r²SCAN+rVV10 predicts that the (20-1) Bi2Cs4O5 surface in P2_1/m has a surface formation energy of 0.25 J/m2.

r²SCAN gives Zn2Ba4O in P4/mmm an E_f of -0.83 eV/atom.

r²SCAN predicts that Ti3C2N in P-3m1 has a volumetric mass density of 5.07 g/cm^3, an energy relative to competing phases of 7 meV atom⁻¹, an E_coh per atom of 7.01 eV/atom and a total DOS at the Fermi energy of 0.22 per eV per atom.

r²SCAN+U+rVV10 gives the (10-11) CuN2O6 surface in R-3 (remark: perhaps lowered by a distortion) a surface formation energy of 0.27 J/m2.

r²SCAN predicts that YCaO2 in R-3m has a volumetric mass density of 4.00 g/cm^3, an energy relative to competing phases of 106 meV atom⁻¹ and an E_coh per atom of 6.09 eV/atom.

r²SCAN, with the LDA for the positron predicts that Yb in Fm-3m has a defect-free positron lifetime τ_bulk of 224 ps.

r²SCAN+rVV10 predicts that the (0001) GaIn5Pt3Cs surface in P-3m1 has a surface formation energy of 0.15 J/m2.

r²SCAN gives the (11-23) AlCo3Sc2 surface in P6_3/mmc a surface formation energy of 2.01 J/m2.